First-principles data

In experiments on Cu2S (P43212), the density is 5.93 g/cm³ (tetragonal, quenched high-pressure form, specific gravity). With DFT-r2SCAN, we obtain for tetragonal cuprous sulfide a shear modulus of 32.2 GPa, a Young's modulus of 87.4 GPa, a Poisson ratio of 0.36, a density of 6.05 g/cm³, a hydrostatic bulk modulus of 102 GPa and a universal anisotropy index of 0.29.